rev-vdW-DF2 run on an adlayer of SiF on Si/Ti-terminated C54-TiSi2(131) (axes a < b < c), 1.11 nm² cell (remark: not checked against measurements; at best metastable in rev-vdW-DF2) finished: mean formation energy per adsorbate (0.9 per nm², against HF(g), SiH4(g) and H2(g)) = -1.95 eV
RPBE//rev-vdW-DF2 run on an adlayer of atomic Al on Rh(211), 1.07 nm² cell (remark: not checked against measurements) finished: mean formation energy per adsorbate (0.9 per nm², against Al(s)) = -1.81 eV, mean formation energy per adsorbate (3.7 per nm², against Al(s)) = -1.81 eV, mean formation energy per adsorbate (5.6 per nm², against Al(s)) = -1.78 eV, mean formation energy per adsorbate (7.5 per nm², against Al(s)) = -1.62 eV, mean formation energy per adsorbate (11.2 per nm², against Al(s)) = -1.46 eV, mean formation energy per adsorbate (15.0 per nm², against Al(s)) = -1.09 eV
rev-vdW-DF2 run on an adlayer of atomic C on Si-terminated hexagonal MoSi2(10-11), 1.07 nm² cell (remark: not checked against measurements; the surface itself rearranges) finished: mean formation energy per adsorbate (3.7 per nm², against CH4(g) and H2(g)) = 1.83 eV, mean formation energy per adsorbate (5.6 per nm², against CH4(g) and H2(g)) = 1.83 eV, mean formation energy per adsorbate (7.5 per nm², against CH4(g) and H2(g)) = 1.99 eV, mean formation energy per adsorbate (10.3 per nm², against CH4(g) and H2(g)) = 2.19 eV, mean formation energy per adsorbate (11.2 per nm², against CH4(g) and H2(g)) = 2.23 eV
optB88-vdW//rev-vdW-DF2 run on Cl/Mo(111) adlayer system with atomic Cl, 1.2 nm² surface supercell (remark: the surface itself rearranges) finished: mean formation energy per adsorbate (11.6 per nm², against Cl2(g)) = -2.36 eV, mean formation energy per adsorbate (12.5 per nm², against Cl2(g)) = -2.23 eV, mean formation energy per adsorbate (13.3 per nm², against Cl2(g)) = -2.07 eV, mean formation energy per adsorbate (15.0 per nm², against Cl2(g)) = -1.81 eV